Computed values

We ran r2SCAN on NP₃Sc₈Se₃ in R3̄m, no. 166 and found that its plasma energy is 2.66 eV, its rms Fermi velocity ⟨v_F²⟩^(1/2) is 3.08 ×10⁵ m/s, its ρλ is 23.6 ×10⁻¹⁶ Ω m², its smallest principal plasma frequency is 2.10 eV, its maximum Drude plasma frequency is 2.90 eV and its ρλ along the most favorable axis is 20.2 ×10⁻¹⁶ Ω m². We ran r²SCAN+U on Ag4FeF8 in C2/m and found that its plasma energy is 0.96 eV, its rms Fermi velocity ⟨v_F²⟩^(1/2) is 1.79 ×10⁵ m/s, its ρλ is 101 ×10⁻¹⁶ Ω m², its smallest principal plasma frequency is 0.84 eV, its maximum Drude plasma frequency is 1.03 eV and its ρλ along the most favorable axis is 87.3 ×10⁻¹⁶ Ω m².